When the Nb_Zr defect in Zr3GeO8 in I-42m (site 2a at 0 0 0) is calculated with hybrid DFT (HSE06), the ZPL (h⁺ capture at q = 0) is 3.17 eV, the reorganization energy for hole capture by the q = 0 defect is 0.85 eV, the mean phonon energy Eph for capture of a hole by the 0 charge state is 75 meV, the S (Huang–Rhys, lower bound) for h⁺ capture at q = 0 is 11.4, the classical hole capture barrier (q = 0) is 1.58 eV and the free-to-bound emission peak (radiative hole capture, initial q = 0) is 2.32 eV.